First-principles data

With HISS, we obtain for the point defect Ir_Si in low quartz (silica) (total magnetic moment 2 μB for q = -3 and 1 μB for q = -4) (remark: the spin is unsure; an unsure charge correction; such values missed their lab check) a vertical optical ionization energy, electron to the conduction band, initial charge state -4 of 1.73 eV and a vertical optical emission energy, defect to valence band, charge -4 before capture of 7.24 eV.

Calculations on Ta on Hf's site in HfO2 (Pca21) (net spin 1 μB at charge -2 and 0 μB at charge -3, in a metastable form at charge -3) with r2SCAN (remark: one charge is never the lowest (negative U); such energies were too low in their lab check) yield a vertical optical ionization energy, electron to the conduction band, initial charge state -3 of 1.60 eV and a vertical optical emission energy, defect to valence band, charge -3 before capture of 3.34 eV.

With HISS, we obtain for the point defect v_N in disilicon dinitride oxide (Si2N2O) (Cmc2_1) (total magnetic moment 0 μB for q = -1 and 1 μB for q = -2) (remark: such values missed their lab check) a vertical optical ionization energy, electron to the conduction band, initial charge state -2 of 1.64 eV and a vertical optical emission energy, defect to valence band, charge -2 before capture of 5.79 eV.

Calculations on Al on La's site in hexagonal La2O3 (P-3m1) (net spin 0 μB at charge 0 and 1 μB at charge -1) with HISS (remark: depends on the cell's size; such values missed their lab check) yield a vertical optical ionization energy, electron to the conduction band, initial charge state -1 of 1.54 eV.

With DD-r2SCAN, we obtain for the v_Si–Ge_Si complex in silicon-I (net magnetization 1 μB (q = -1), 0 μB (q = -2), metastable geometry for q = -1) (remark: such values missed their lab check) a vertical optical ionization energy, electron to the conduction band, initial charge state -2 of 0.42 eV and a vertical optical emission energy, defect to valence band, charge -2 before capture of 0.73 eV.

With HSE06, we obtain for Sb on Si's site in β-Si3N4 (P63/m) (net spin 1 μB at charge -2 and 0 μB at charge -3) (remark: it has rearranged away from the named sites; such energies were too low in their lab check) a vertical optical ionization energy, electron to the conduction band, initial charge state -3 of 2.10 eV and a vertical optical emission energy, defect to valence band, charge -3 before capture of 3.67 eV.

Calculations on the point defect Ga_In in cubic indium(III) oxide (at the In site with 6 O neighbors (average distance 2.18 Å), spin moment 1 μB in the +1 charge state and 0 μB in the 0 charge state) with HSE06 (remark: the host also self-traps holes; such energies were too low in their lab check) yield an optical ionization energy (vertical) for hole detrapping from charge +1 of 1.43 eV.

With r2SCAN, we obtain for the v_O–v_Ga complex in IGZO (InGaZnO4) (P2/m) (cations ordered, O site, first shell of 2 Ga + 2 Zn with mean distance 2.03 Å, m_tot = 1 μB at q = +2 and 2 μB at q = +1, metastable (not lowest-energy) state at q = +1) (remark: one charge is never the lowest (negative U); a lower electronic state was found; one charge would lose its carrier to a band; such energies were too low in their lab check) a vertical optical ionization energy, electron to the conduction band, initial charge state +1 of 0.94 eV and a vertical optical emission energy, defect to valence band, charge +1 before capture of 0.86 eV.